Computed values

We ran r2SCAN meta-GGA on Mo<sub>15</sub>Se<sub>19</sub> in P6<sub>3</sub>/m, No. 176 and found that its 11 component of the elastic stiffness tensor in Voigt notation is 46.6 GPa, its 12 component of the elastic stiffness tensor in Voigt notation is 24.4 GPa, its 13 component of the elastic stiffness tensor in Voigt notation is 27.3 GPa, its 33 component of the elastic stiffness tensor in Voigt notation is 90.5 GPa and its 44 component of the elastic stiffness tensor in Voigt notation is 26.5 GPa. We ran r²SCAN+rVV10 on In<sub>2</sub>ZnTe<sub>3</sub>S in P1, No. 1 and found that its 24 component of the elastic stiffness tensor in Voigt notation is 5.2 GPa, its 25 component of the elastic stiffness tensor in Voigt notation is 0.3 GPa, its 26 component of the elastic stiffness tensor in Voigt notation is -5.1 GPa, its 34 component of the elastic stiffness tensor in Voigt notation is 5.1 GPa, its 35 component of the elastic stiffness tensor in Voigt notation is 4.9 GPa and its 36 component of the elastic stiffness tensor in Voigt notation is -1.6 GPa. When Li2TiS3 in C2/m is calculated with r2SCAN meta-GGA, the 44 component of the elastic stiffness tensor in Voigt notation is 29.6 GPa, the 55 component of the elastic stiffness tensor in Voigt notation is 30.2 GPa, the 66 component of the elastic stiffness tensor in Voigt notation is 43.1 GPa, the 15 component of the elastic stiffness tensor in Voigt notation is 2.4 GPa, the 25 component of the elastic stiffness tensor in Voigt notation is 1.9 GPa and the 35 component of the elastic stiffness tensor in Voigt notation is 0.9 GPa. When La<sub>2</sub>SiTe in R-3m, No. 166 is calculated with r²SCAN+rVV10, the 11 component of the elastic stiffness tensor in Voigt notation is 98.0 GPa, the 12 component of the elastic stiffness tensor in Voigt notation is 30.6 GPa, the 13 component of the elastic stiffness tensor in Voigt notation is 41.1 GPa, the 33 component of the elastic stiffness tensor in Voigt notation is 88.5 GPa, the 44 component of the elastic stiffness tensor in Voigt notation is 46.6 GPa and the 14 component of the elastic stiffness tensor in Voigt notation is 18.3 GPa.